compound, symmetry, case, functional, remark, result
vysotskite (palladium(II) sulfide), -, "Ni incorporated on the Pd sublattice (site 3 of 3), substitution level 1/16", DFT (r2SCAN), -, lattice constant a 6.459 Å; lattice constant c 6.595 Å; mean distance from the doped site to its 4 nearest neighbours 2.240 Å; change in volume per atom -1.073 %
Sc2Sb2Se3S3, Pm, -, r²SCAN+D3(BJ), -, mean electron effective mass 0.71 electron masses
Cu3AgCd2Ge2Te8, C2, -, WC, doubtful: it includes the strain energy of another functional's geometry, energy of mixing from Cu2CdGeTe4 and Ag2CdGeTe4 in the I-42m structure -0.525 meV/atom
Ti6WIr5, Cmmm, "(010) surface, 12.9 Å film", r²SCAN+D3(BJ)-ATM+SOC, -, surface energy 2.33 J/m²
CaCd2, P63/mmc, "(10-10) surface, 10.3 Å film", DFT (PBEsol), -, work function 3.20 eV
(010) Y2Rh2Zn surface, Immm, 5.8 Å thick film, r²SCAN+D3(BJ), doubtful, density of states within about 0.2 eV of the Fermi level 0.480 states/eV per atom
TaNbMoP3, Amm2, -, hybrid DFT (HSE06), -, density of states within about 0.4 eV of the Fermi level 0.232 states/eV per atom
Ti3VO8, P2/m, -, PBEsol+DMFT, -, largest lasting moment of a d shell in the paramagnet 0.981 μB; largest instantaneous moment of a d shell 1.544 μB
Cu2MoSe4, I-42m, -, DFT (r2SCAN), -, hole mass (harmonic mean over directions) 0.729 m_e
(010) Ni3Sb2As2 surface, P2_1/c, 15.9 Å thick film, DFT (PBEsol), -, surface energy 0.96 J/m²
BaPt2Sb2, C2/m, "(110) surface, 9.5 Å film", HSE03, -, density of states within about 0.2 eV of the Fermi level 0.441 states/eV per atom
InGa3Al2P6, C2, -, hybrid DFT (HSE06), -, lattice constant a 12.39 Å; lattice constant b 5.538 Å; lattice constant c 7.837 Å; density 3.672 g/cm³; mean distance to the nearest neighbour 2.380 Å; β of the conventional cell 108.5 °
NaPoSe2, I4_1/amd, "neutral Se-on-Na antisite defect, 32 atoms per supercell", r²SCAN+D3(BJ), doubtful, density of states within about 0.4 eV of the Fermi level 0.232 states/eV per atom
In6AlP6As, R3m, "Sn substituting for In (site 1 of 6), 1 in 18", DFT (r2SCAN), doubtful, substitution energy 1.43 eV
HfFePd6, P6_3/mmc, -, DFT (r2SCAN), -, lattice constant a 5.576 Å; lattice constant c 9.011 Å
Sc3Pd2Zn3, P-62m, "neutral native Pd interstitial, 24 atoms per supercell", vdW-DF-cx, -, density of states within about 0.4 eV of the Fermi level 0.692 states/eV per atom